First-principles data

RPBE gives cubic NbN in No. 225 ([111] compression with full transverse and shear relaxation) (remark: in r2SCAN the structure is unstable, or nearly so, even before it's strained) a compressive Cauchy stress at a compressive strain of 0.8% of 1.44 GPa, a compressive Cauchy stress at a compressive strain of 2% of 3.87 GPa, a compressive Cauchy stress at a compressive strain of 4% of 9.13 GPa, a compressive Cauchy stress at a compressive strain of 6% of 15.1 GPa, a compressive Cauchy stress at a compressive strain of 8% of 20.5 GPa and a compressive Cauchy stress at a compressive strain of 10% of 25.6 GPa.